At the r2SCAN ΔSCF on r2SCAN+rVV10 geometries level, a C atom (bonded to 3 H and Si; C-Si 1.86 Å; one of 2 alike) of intact adsorbed SiMe3(OEt) on dried a-SiO₂ with strained, exposed Si atoms and 1.4 free OH groups per nm² (0.69 nm⁻² coverage) (remark: not checked against measurements; one small patch, and a learned potential made the glass; the surface is metastable, as it has a lower form) shows a core-level C 1s binding-energy shift (relative to C bonded to 3 H and Si in gaseous SiMe3(OEt)) of 0.81 eV, an initial-state part of the C 1s shift (relative to C bonded to 3 H and Si in gaseous SiMe3(OEt)) of 1.41 eV and a final-state (screening) part of the C 1s shift (relative to C bonded to 3 H and Si in gaseous SiMe3(OEt)) of -0.60 eV.
At the r2SCAN+rVV10 level, a surface Ru atom (bonded to 9 Ru, and to C of the adsorbate; 0.1 Å above the adsorbate-free surface's top heavy atom) beside the adsorbed product of the step Cu(acac)2 → Cu(acac)* + acac* on bare Ru(0001) (coverage 0.99 per nm²) (remark: the product may have lower forms) shows a lower end of the Ru–Ru bond-length range of 2.61 angstrom, a longest Ru-Ru bond distance of 2.74 angstrom and a ruthenium–carbon bond distance to the adsorbate of 2.28 angstrom.
According to r2SCAN+rVV10, a free-standing (010) film of 6 cation layers cut from polar orthorhombic (Pca21) HfO2 (polar axis c, with 2 × (O added as a peroxide) on each face per 26 Å² cell) (remark: not checked against measurements) has a deviation of the cation interplanar spacing d_1,2 from its bulk value (planes indexed from the higher-vacuum-level surface) of 0.6 %, a deviation of the cation interplanar spacing d_2,3 from its bulk value (planes indexed from the higher-vacuum-level surface) of -0.1 %, a deviation of the cation interplanar spacing d_3,4 from its bulk value (planes indexed from the higher-vacuum-level surface) of 0.3 %, a deviation of the cation interplanar spacing d_4,5 from its bulk value (planes indexed from the higher-vacuum-level surface) of -0.5 % and a deviation of the cation interplanar spacing d_5,6 from its bulk value (planes indexed from the higher-vacuum-level surface) of 4.1 %.
According to HSE06 on r2SCAN geometries, a Ga atom (bonded to 4 O; 3.62 Å from the defect) at an O vacancy holding one H (charge +1; as H on metal; the missing O was bonded to 2 In and 2 Ga; nearest metals Ga at 1.8 Å, In at 2.1 Å, Ga at 2.3 Å, In at 2.5 Å and In at 3.6 Å) in a-InGaZnO₄ cooled at a rate of 270 × 10¹² K/s (remark: such values missed their lab check; a learned potential made the glass) has a quadrupole interaction constant C_Q of the ⁷¹Ga nucleus of 19.3 MHz.
At the detailed balance with unit sticking on rev-vdW-DF2 level, N₂_ads on molybdenum (110) (remark: this method missed its lab check on binding energies) shows a desorption rate constant at 200 °C, log10(k/s⁻¹) of -0.6, a desorption rate constant at 300 °C, log10(k/s⁻¹) of 2.4 and a desorption rate constant at 400 °C, log10(k/s⁻¹) of 4.4.
At the PBEsol level, a single Cu adatom on Si(100)-(2×1), with one Cl on each dimer atom (remark: the same calculation in r2SCAN+rVV10 missed its lab check on metal adatoms; the adatom is metastable, as it's lower once it enters or rearranges the surface) shows an adsorption energy relative to the free atom (negative = bound) of -2.496 eV.
At the a collision-limit estimate on ωB97M(2)//PBE0-D3(BJ) level, the gas-phase reaction AlH2(SH) → AlH2 + SH (remark: not checked against measurements) shows a log10 of an upper bound on the high-pressure rate constant in s⁻¹ at 200 °C of -27.7, a log10 of an upper bound on the high-pressure rate constant in s⁻¹ at 300 °C of -19.8 and a log10 of an upper bound on the high-pressure rate constant in s⁻¹ at 400 °C of -14.4.
According to r2SCAN+rVV10 on r2SCAN geometries, one impact of a neutral 35 eV Ar atom on bare Cu(111) slab (normal incidence, aimed 0.1 Å from the topmost Cu atom, impact parameters 0.10 Å to top-layer Cu and 1.36 Å to Cu lying 2.1 Å below the top, slab temperature 0 K, at maximum force on the projectile) (remark: not checked against measurements; one trajectory, not a mean) has a potential energy with respect to the substrate at rest and the projectile at infinite separation of 22.54 eV.